Task: estimate the DFT (PBEsol) result for a neutral Mg-on-Cu antisite in Mg3PdCu [Cmcm] (30-atom cell, from the pure elements).
Answer: formation energy 0.20 eV

Q: What does vdW-DF2 give for a neutral H interstitial in Ta5TiC5Si [Cm] (36-atom cell, from the pure elements) (remark: doubtful: it includes the strain energy of another functional's geometry)?
A: The formation energy is 0.71 eV.

Q: What does r2SCAN meta-GGA give for a neutral Pd vacancy defect (Vac_Pd) (site 2 of 3) in Ge3InLa2Pd4 [P-4m2] (30-atom cell, chemical potentials of the pure elements)?
A: The formation energy is 1.72 eV.

Q: What does SevenNet-0 (machine-learned potential) give for a neutral B interstitial in Au14ZnIn [P4/mmm] (32-atom cell, from the pure elements)?
A: The formation energy is 0.95 eV.

Task: estimate the DFT (PBEsol) result for a neutral Mo vacancy defect (Vac_Mo) in FeKMo2O8 [P-3] (36-atom cell, chemical potentials of the pure elements) (remark: doubtful: two programs disagree under PBEsol).
Answer: formation energy 9.88 eV

Task: estimate the DFT (PBEsol) result for a neutral Sn-on-Ge antisite (next to 2 Si and 2 Sn) in Sn2GeSi2 [P1] (30-atom cell, from the pure elements).
Answer: formation energy 0.05 eV

Task: estimate the r2SCAN meta-GGA result for a neutral H interstitial (H_i) in CoFeNi4 [Pmm2] (36-atom cell, chemical potentials of the pure elements).
Answer: formation energy 0.29 eV

Q: What does HSE06 hybrid DFT give for a neutral Ca-on-Mg antisite defect (Ca_Mg) in Ca4Mg3 [R-3] (28-atom simulation cell, Ca-rich chemical potentials) (remark: doubtful: it includes the strain energy of another functional's geometry)?
A: The formation energy is 0.33 eV.